- NaLiS in P-62m, no. 189: HSE calculated band gap 4.14 eV
- CsPaF6 in Cmme, no. 67: r²SCAN+rVV10 calculated band gap 4.55 eV
- Rb8(O2)Br6 in I4/mmm, no. 139, start: HSE06: GW (G0W0 from HSE06) calculated band gap 4.69 eV
- Nb2Co2GaSb in I-42d, no. 122: HSE calculated band gap 1.26 eV
- antiperovskite Ni3GaC: r²SCAN calculated band gap 0.00 eV
- CaAgI3 in R-3m: r²SCAN+rVV10 calculated band gap 2.56 eV
- Tl2InBr3 in P-3m1: HSE calculated band gap 1.99 eV
- high-temperature cubic KClO4: DD-r²SCANH calculated band gap 10.43 eV [experiment: KClO4 (Pnma): band gap 6.0 eV (approximate value)]